Simulation summary

Compound & Symmetry & Case & Functional & Isomer shift against CaSnO3 or SnO2 (Sn) [mm/s] & Quadrupole splitting (Sn) [mm/s] & Field gradient Vzz (Sn) [×10²¹ V/m²] & Field gradient's asymmetry (Sn) \\
\hline
monoclinic AgSnGeTe$_3$ & P2$_1$/m & recoil-free γ-ray resonance absorption by tin-119 & r2SCAN+rVV10 & 3.23 & -0.49 & 5.73 & 0.42 \\
tetragonal SrAg$_2$Sn$_2$ & I4/mmm & recoil-free γ-ray resonance absorption by tin-119 & r2SCAN & 2.26 & 1.06 & -12.8 & 0.00 \\
Sr2Ga3Al4Sn & P-4m2 & 119Sn Mössbauer spectrum & r2SCAN & 2.06 & 1.02 & -12.3 & 0.00 \\
V6FeSn & Pm-3 & 119Sn Mössbauer spectrum & r2SCAN & 1.51 & -0.11 & 1.22 & 0.89 \\